formula  theory  remark  E$_{a}$,fwd (from the adjacent pre-TS minimum) [eV]  transition-state energy relative to the local minimum just after it on the reaction path [eV]
reaction Ti(N(CH3)2)2Cl2* → Ti(CH3NCH2)(N(CH3)2)Cl2* + H* on TiN(100)  non-spin-polarized r2SCAN+rVV10//rev-vdW-DF2 in VASP  the same calculation in rev-vdW-DF2 missed its lab check; these minima needn't be the lowest  1.851  0.568
CHCHO* → CHCO* + H* on Ir(100)  non-spin-polarized r2SCAN+rVV10//rev-vdW-DF2  the same calculation in rev-vdW-DF2 missed its lab check; these minima needn't be the lowest  0.108  0.812
reaction RuO$_{2}$* → RuO* + O* on RuAl(110)  non-spin-polarized r2SCAN+rVV10//rev-vdW-DF2  the same calculation in rev-vdW-DF2 missed its lab check; these minima needn't be the lowest  0.166  0.009